DFT results

r²SCAN run on α-Al2O3 in R-3c, C on O's site next to N on O's site, charge 0, C1 symmetry, atom: the defect's N, with 1 C and 3 Al as neighbours finished: Einstein frequency along the stiffest axis (all other atoms fixed) = 755 cm-1, second-highest vibrational wavenumber from the single-atom partial Hessian (all other atoms frozen) = 675 cm-1, Einstein wavenumber along the softest principal axis (all other atoms fixed) = 540 cm-1
r²SCAN+rVV10 run on normal-density amorphous SiO2 generated by bond switching, reaction Si-O + H2 → Si-H + H-O of one molecule with one Si-O bond, mean value for 3 representative bonds (remark: this method missed its lab check on reaction energies; the glass is a bond-switching model) finished: reaction energy relative to the gas-phase molecule and the pristine glass (negative = exothermic) = 1.59 eV